{"compound": "CsHoBeS3", "space_group": "Cmcm", "method": "r2SCAN+rVV10", "hole effective mass along a [mₑ]": 0.34, "c-axis hole mass m_h,c [mₑ]": 4.2, "hole eff. mass (b direction) [mₑ]": 8.6}
{"compound": "C13H17NO2Se", "space_group": "P-1, #2", "method": "r2SCAN+rVV10", "hole effective mass m_h* at 14° from [010] [mₑ]": 6.1, "effective hole mass 15° away from the [101] direction [mₑ]": 12, "effective hole mass 4° away from the [10−1] direction [mₑ]": 44}